- BaCuBr3 (P21/c): r2SCAN+rVV10 shifted to the HSE06 gap lowest photon energy with direct absorption coefficient α_dir ≥ 1 μm⁻¹ 4.41 eV, theoretical absorption threshold measured from the band-gap energy 0.28 eV, lowest photon energy with direct absorption coefficient α_dir ≥ 10 μm⁻¹ 5.03 eV, linear absorption coefficient (direct transitions, 589 nm) 0.00 per μm, ideal solar cell efficiency for a 0.5 μm thick absorber with direct absorption only 0.0 %
- C12H14Cl2N2OSZn (P-1): r2SCAN+rVV10 shifted to the HSE06 gap lowest photon energy with direct absorption coefficient α_dir ≥ 1 μm⁻¹ 3.91 eV, theoretical absorption threshold measured from the band-gap energy 0.05 eV, lowest photon energy with direct absorption coefficient α_dir ≥ 10 μm⁻¹ 4.12 eV, linear absorption coefficient (direct transitions, 589 nm) 0.00 per μm, ideal solar cell efficiency for a 0.5 μm thick absorber with direct absorption only 0.1 %
- Li4Zn(PO4)2 (P21/c): r2SCAN shifted to the HSE06 gap lowest photon energy with direct absorption coefficient α_dir ≥ 1 μm⁻¹ 7.40 eV, theoretical absorption threshold measured from the band-gap energy 0.57 eV, lowest photon energy with direct absorption coefficient α_dir ≥ 10 μm⁻¹ 8.05 eV, linear absorption coefficient (direct transitions, 589 nm) 0.00 per μm, ideal solar cell efficiency for a 0.5 μm thick absorber with direct absorption only 0.0 %
- M'-YTaO4 (P2/c): r2SCAN shifted to the HSE06 gap lowest photon energy with direct absorption coefficient α_dir ≥ 1 μm⁻¹ 6.13 eV, theoretical absorption threshold measured from the band-gap energy 0.42 eV, lowest photon energy with direct absorption coefficient α_dir ≥ 10 μm⁻¹ 6.35 eV, linear absorption coefficient (direct transitions, 589 nm) 0.00 per μm, ideal solar cell efficiency for a 0.5 μm thick absorber with direct absorption only 0.0 %
- SrHBr3 (Pna21): r2SCAN+rVV10 shifted to the HSE06 gap lowest photon energy with direct absorption coefficient α_dir ≥ 1 μm⁻¹ 5.84 eV, theoretical absorption threshold measured from the band-gap energy 0.26 eV, lowest photon energy with direct absorption coefficient α_dir ≥ 10 μm⁻¹ 6.28 eV, linear absorption coefficient (direct transitions, 589 nm) 0.00 per μm, ideal solar cell efficiency for a 0.5 μm thick absorber with direct absorption only 0.0 %
- RbAgMgS2 (Cmme): r2SCAN+rVV10 shifted to the HSE06 gap lowest photon energy with direct absorption coefficient α_dir ≥ 1 μm⁻¹ 3.40 eV, theoretical absorption threshold measured from the band-gap energy 0.21 eV, lowest photon energy with direct absorption coefficient α_dir ≥ 10 μm⁻¹ 4.18 eV, linear absorption coefficient (direct transitions, 589 nm) 0.00 per μm, ideal solar cell efficiency for a 0.5 μm thick absorber with direct absorption only 1.7 %
- beta-tridymite silica: r2SCAN shifted to the HSE06 gap lowest photon energy with direct absorption coefficient α_dir ≥ 1 μm⁻¹ 9.14 eV, theoretical absorption threshold measured from the band-gap energy 1.98 eV, lowest photon energy with direct absorption coefficient α_dir ≥ 10 μm⁻¹ 9.55 eV, linear absorption coefficient (direct transitions, 589 nm) 0.00 per μm, ideal solar cell efficiency for a 0.5 μm thick absorber with direct absorption only 0.0 %
- MgMn3Te4 (P-4m2): r2SCAN+rVV10 shifted to the HSE06 gap lowest photon energy with direct absorption coefficient α_dir ≥ 1 μm⁻¹ 3.20 eV, theoretical absorption threshold measured from the band-gap energy 0.24 eV, lowest photon energy with direct absorption coefficient α_dir ≥ 10 μm⁻¹ 3.36 eV, linear absorption coefficient (direct transitions, 589 nm) 0.00 per μm, ideal solar cell efficiency for a 0.5 μm thick absorber with direct absorption only 2.9 %
- Rb2TlCo2F7 (Imm2): r2SCAN+U shifted to the HSE06 gap lowest photon energy with direct absorption coefficient α_dir ≥ 1 μm⁻¹ 5.98 eV, theoretical absorption threshold measured from the band-gap energy 0.88 eV, lowest photon energy with direct absorption coefficient α_dir ≥ 10 μm⁻¹ 6.33 eV, linear absorption coefficient (direct transitions, 589 nm) 0.00 per μm, ideal solar cell efficiency for a 0.5 μm thick absorber with direct absorption only 0.0 %
- KCaTaS4 (P21/m): r2SCAN+rVV10 shifted to the HSE06 gap lowest photon energy with direct absorption coefficient α_dir ≥ 1 μm⁻¹ 3.66 eV, theoretical absorption threshold measured from the band-gap energy 0.34 eV, lowest photon energy with direct absorption coefficient α_dir ≥ 10 μm⁻¹ 3.79 eV, linear absorption coefficient (direct transitions, 589 nm) 0.00 per μm, ideal solar cell efficiency for a 0.5 μm thick absorber with direct absorption only 0.9 %
- C8H12ClCu (P-1): r2SCAN+rVV10 shifted to the HSE06 gap lowest photon energy with direct absorption coefficient α_dir ≥ 1 μm⁻¹ 5.42 eV, theoretical absorption threshold measured from the band-gap energy 0.18 eV, lowest photon energy with direct absorption coefficient α_dir ≥ 10 μm⁻¹ 5.64 eV, linear absorption coefficient (direct transitions, 589 nm) 0.00 per μm, ideal solar cell efficiency for a 0.5 μm thick absorber with direct absorption only 0.0 %
- Sr2(AsO4)Br (Pbcm): r2SCAN shifted to the HSE06 gap lowest photon energy with direct absorption coefficient α_dir ≥ 1 μm⁻¹ 5.45 eV, theoretical absorption threshold measured from the band-gap energy 0.27 eV, lowest photon energy with direct absorption coefficient α_dir ≥ 10 μm⁻¹ 6.50 eV, linear absorption coefficient (direct transitions, 589 nm) 0.00 per μm, ideal solar cell efficiency for a 0.5 μm thick absorber with direct absorption only 0.0 %
- C12H8N4Nd2O14 (C2/c): r2SCAN+rVV10 shifted to the HSE06 gap (remark: 4f levels left out) lowest photon energy with direct absorption coefficient α_dir ≥ 1 μm⁻¹ 4.58 eV, theoretical absorption threshold measured from the band-gap energy 0.04 eV, lowest photon energy with direct absorption coefficient α_dir ≥ 10 μm⁻¹ 4.67 eV, linear absorption coefficient (direct transitions, 589 nm) 0.00 per μm, ideal solar cell efficiency for a 0.5 μm thick absorber with direct absorption only 0.0 %
- C2H6N2O (P212121): r2SCAN+rVV10 shifted to the HSE06 gap lowest photon energy with direct absorption coefficient α_dir ≥ 1 μm⁻¹ 6.92 eV, theoretical absorption threshold measured from the band-gap energy 0.29 eV, lowest photon energy with direct absorption coefficient α_dir ≥ 10 μm⁻¹ 7.16 eV, linear absorption coefficient (direct transitions, 589 nm) 0.00 per μm, ideal solar cell efficiency for a 0.5 μm thick absorber with direct absorption only 0.0 %
- CsTmSnCl6 (P312): r2SCAN+rVV10 shifted to the HSE06 gap (remark: 4f levels left out) lowest photon energy with direct absorption coefficient α_dir ≥ 1 μm⁻¹ 4.90 eV, theoretical absorption threshold measured from the band-gap energy 0.10 eV, lowest photon energy with direct absorption coefficient α_dir ≥ 10 μm⁻¹ 4.95 eV, linear absorption coefficient (direct transitions, 589 nm) 0.00 per μm, ideal solar cell efficiency for a 0.5 μm thick absorber with direct absorption only 0.0 %
- RbKAg2Br4 (I222): r2SCAN+rVV10 shifted to the HSE06 gap lowest photon energy with direct absorption coefficient α_dir ≥ 1 μm⁻¹ 3.39 eV, theoretical absorption threshold measured from the band-gap energy 0.81 eV, lowest photon energy with direct absorption coefficient α_dir ≥ 10 μm⁻¹ 4.02 eV, linear absorption coefficient (direct transitions, 589 nm) 0.00 per μm, ideal solar cell efficiency for a 0.5 μm thick absorber with direct absorption only 1.3 %
- Sr2B5O9(OH) (P21/c): r2SCAN shifted to the HSE06 gap lowest photon energy with direct absorption coefficient α_dir ≥ 1 μm⁻¹ 7.03 eV, theoretical absorption threshold measured from the band-gap energy 0.43 eV, lowest photon energy with direct absorption coefficient α_dir ≥ 10 μm⁻¹ 8.38 eV, linear absorption coefficient (direct transitions, 589 nm) 0.00 per μm, ideal solar cell efficiency for a 0.5 μm thick absorber with direct absorption only 0.0 %
- KHg2PdF8 (P-1): r2SCAN shifted to the HSE06 gap lowest photon energy with direct absorption coefficient α_dir ≥ 1 μm⁻¹ 3.34 eV, theoretical absorption threshold measured from the band-gap energy 0.06 eV, lowest photon energy with direct absorption coefficient α_dir ≥ 10 μm⁻¹ 4.69 eV, linear absorption coefficient (direct transitions, 589 nm) 0.00 per μm, ideal solar cell efficiency for a 0.5 μm thick absorber with direct absorption only 1.1 %
- SrZnF4 (Cmc21): r2SCAN shifted to the HSE06 gap lowest photon energy with direct absorption coefficient α_dir ≥ 1 μm⁻¹ 8.33 eV, theoretical absorption threshold measured from the band-gap energy 1.45 eV, lowest photon energy with direct absorption coefficient α_dir ≥ 10 μm⁻¹ 8.68 eV, linear absorption coefficient (direct transitions, 589 nm) 0.00 per μm, ideal solar cell efficiency for a 0.5 μm thick absorber with direct absorption only 0.0 %
- Li2LaCeF8 (I-4): r2SCAN+U shifted to the HSE06 gap lowest photon energy with direct absorption coefficient α_dir ≥ 1 μm⁻¹ 5.96 eV, theoretical absorption threshold measured from the band-gap energy 1.09 eV, lowest photon energy with direct absorption coefficient α_dir ≥ 10 μm⁻¹ 10.30 eV, linear absorption coefficient (direct transitions, 589 nm) 0.00 per μm, ideal solar cell efficiency for a 0.5 μm thick absorber with direct absorption only 0.0 %
- RbNiRhBr6 (P312): r2SCAN+U+rVV10 shifted to the HSE06 gap lowest photon energy with direct absorption coefficient α_dir ≥ 1 μm⁻¹ 3.09 eV, theoretical absorption threshold measured from the band-gap energy 0.05 eV, lowest photon energy with direct absorption coefficient α_dir ≥ 10 μm⁻¹ 3.15 eV, linear absorption coefficient (direct transitions, 589 nm) 0.00 per μm, ideal solar cell efficiency for a 0.5 μm thick absorber with direct absorption only 3.5 %
- Rb2MnSiS4 (Fddd): r2SCAN+rVV10 shifted to the HSE06 gap lowest photon energy with direct absorption coefficient α_dir ≥ 1 μm⁻¹ 4.14 eV, theoretical absorption threshold measured from the band-gap energy 0.09 eV, lowest photon energy with direct absorption coefficient α_dir ≥ 10 μm⁻¹ 4.98 eV, linear absorption coefficient (direct transitions, 589 nm) 0.00 per μm, ideal solar cell efficiency for a 0.5 μm thick absorber with direct absorption only 0.0 %
- Tl3SrNi2F9 (P-3m1): r2SCAN+U shifted to the HSE06 gap lowest photon energy with direct absorption coefficient α_dir ≥ 1 μm⁻¹ 5.20 eV, theoretical absorption threshold measured from the band-gap energy 0.14 eV, lowest photon energy with direct absorption coefficient α_dir ≥ 10 μm⁻¹ 5.49 eV, linear absorption coefficient (direct transitions, 589 nm) 0.00 per μm, ideal solar cell efficiency for a 0.5 μm thick absorber with direct absorption only 0.0 %
- Cs2PoO3 (P321): r2SCAN+rVV10 shifted to the HSE06 gap lowest photon energy with direct absorption coefficient α_dir ≥ 1 μm⁻¹ 4.64 eV, theoretical absorption threshold measured from the band-gap energy 0.22 eV, lowest photon energy with direct absorption coefficient α_dir ≥ 10 μm⁻¹ 4.74 eV, linear absorption coefficient (direct transitions, 589 nm) 0.00 per μm, ideal solar cell efficiency for a 0.5 μm thick absorber with direct absorption only 0.0 %
- SrBi2O6 (P63/mcm): r2SCAN shifted to the HSE06 gap lowest photon energy with direct absorption coefficient α_dir ≥ 1 μm⁻¹ 3.11 eV, theoretical absorption threshold measured from the band-gap energy 0.51 eV, lowest photon energy with direct absorption coefficient α_dir ≥ 10 μm⁻¹ 3.61 eV, linear absorption coefficient (direct transitions, 589 nm) 0.00 per μm, ideal solar cell efficiency for a 0.5 μm thick absorber with direct absorption only 3.0 %
- Mg(OH)Cl (magnesium hydroxychloride) (P63mc): r2SCAN+rVV10 shifted to the HSE06 gap lowest photon energy with direct absorption coefficient α_dir ≥ 1 μm⁻¹ 6.02 eV, theoretical absorption threshold measured from the band-gap energy 0.08 eV, lowest photon energy with direct absorption coefficient α_dir ≥ 10 μm⁻¹ 7.91 eV, linear absorption coefficient (direct transitions, 589 nm) 0.00 per μm, ideal solar cell efficiency for a 0.5 μm thick absorber with direct absorption only 0.0 %
- ordered Sr0.5Ca0.5F2 (R-3m): r2SCAN shifted to the HSE06 gap lowest photon energy with direct absorption coefficient α_dir ≥ 1 μm⁻¹ 9.26 eV, theoretical absorption threshold measured from the band-gap energy 0.22 eV, lowest photon energy with direct absorption coefficient α_dir ≥ 10 μm⁻¹ 9.98 eV, linear absorption coefficient (direct transitions, 589 nm) 0.00 per μm, ideal solar cell efficiency for a 0.5 μm thick absorber with direct absorption only 0.0 %
- RbSrBiBr6 (P-31c): r2SCAN shifted to the HSE06 gap + SOC lowest photon energy with direct absorption coefficient α_dir ≥ 1 μm⁻¹ 3.51 eV, theoretical absorption threshold measured from the band-gap energy 0.01 eV, lowest photon energy with direct absorption coefficient α_dir ≥ 10 μm⁻¹ 3.51 eV, linear absorption coefficient (direct transitions, 589 nm) 0.00 per μm, ideal solar cell efficiency for a 0.5 μm thick absorber with direct absorption only 1.2 %
- ErYO2Se (P3m1): r2SCAN shifted to the HSE06 gap (remark: 4f levels left out) lowest photon energy with direct absorption coefficient α_dir ≥ 1 μm⁻¹ 4.10 eV, theoretical absorption threshold measured from the band-gap energy 0.93 eV, lowest photon energy with direct absorption coefficient α_dir ≥ 10 μm⁻¹ 4.85 eV, linear absorption coefficient (direct transitions, 589 nm) 0.00 per μm, ideal solar cell efficiency for a 0.5 μm thick absorber with direct absorption only 0.2 %
- Sr2HoCu2GaO7 (Ima2): r2SCAN shifted to the HSE06 gap (remark: 4f levels left out) lowest photon energy with direct absorption coefficient α_dir ≥ 1 μm⁻¹ 3.53 eV, theoretical absorption threshold measured from the band-gap energy 0.73 eV, lowest photon energy with direct absorption coefficient α_dir ≥ 10 μm⁻¹ 3.57 eV, linear absorption coefficient (direct transitions, 589 nm) 0.00 per μm, ideal solar cell efficiency for a 0.5 μm thick absorber with direct absorption only 0.9 %
- RbK2YF6 (P21/c): r2SCAN shifted to the HSE06 gap lowest photon energy with direct absorption coefficient α_dir ≥ 1 μm⁻¹ 8.65 eV, theoretical absorption threshold measured from the band-gap energy 0.18 eV, lowest photon energy with direct absorption coefficient α_dir ≥ 10 μm⁻¹ 9.46 eV, linear absorption coefficient (direct transitions, 589 nm) 0.00 per μm, ideal solar cell efficiency for a 0.5 μm thick absorber with direct absorption only 0.0 %
- K3Mn2SnBr9 (P-3m1): r2SCAN+U+rVV10 shifted to the HSE06 gap lowest photon energy with direct absorption coefficient α_dir ≥ 1 μm⁻¹ 3.45 eV, theoretical absorption threshold measured from the band-gap energy 0.43 eV, lowest photon energy with direct absorption coefficient α_dir ≥ 10 μm⁻¹ 3.57 eV, linear absorption coefficient (direct transitions, 589 nm) 0.00 per μm, ideal solar cell efficiency for a 0.5 μm thick absorber with direct absorption only 1.2 %